First-principles data

With HSE06, we obtain for a (100) slab of CoHf3Ge2 [Pnma] (5.3 Å thick layer) an electron work function of 4.19 eV.
Calculations on the (0001) surface of Fe2Ni7 [P-31m] (12.0 Å film) with HSE06 yield an electron work function of 4.04 eV.
Calculations on the (010) surface of Pu [Fddd] (6.9 Å film) with HSE06 yield an electron work function of 3.19 eV.
With PBEsol, we obtain for a (100) slab of Ga2In2Ca [I4/mmm] (9.1 Å thick layer) an electron work function of 4.05 eV.
Calculations on a (100) slab of MnCrSb2O8 [Cmmm] (9.6 Å thick layer) with r2SCAN (remark: not the ground state) yield an electron work function of 5.85 eV.
With r2SCAN, we obtain for a (101) slab of CrNbN [P4/nmm] (8.3 Å thick layer) an electron work function of 4.25 eV.
Calculations on the (11-20) surface of CoPt2Ni2Si4 [P3m1] (3.9 Å film) with LDA yield an electron work function of 5.06 eV.
With PBEsol, we obtain for a (101) slab of ZnNiHf2N [P4/nmm] (13.0 Å thick layer) an electron work function of 4.25 eV.
With PBEsol, we obtain for a (100) slab of Ru5Nb2Ta [Pbam] (5.4 Å thick layer) an electron work function of 4.28 eV.
With HSE06, we obtain for a (100) thin film of CoMo2B2 (~11 Å thick, outermost Co replaced by Ni) an electron work function of 4.32 eV.
With r2SCAN, we obtain for a (10-10) thin film of Ga3Zn6Sr2 (about 13 Å thick, orientation given in the ordered crystal's axes, with aluminum in place of the outermost gallium) an electron work function of 3.35 eV.
With PBEsol, we obtain for the (100) surface of Pd5Se [C2/m] (11.5 Å film) an electron work function of 4.73 eV.